Computed values

LaYO2 in R-3m, (01-12) surface
functional: the study of a molecule's splitting in DFT (r2SCAN, on a path from the gas that only a learned potential relaxed)
remark: on (01−12)
dissociative adsorption barrier of gas-phase H2 (r2SCAN): 0 eV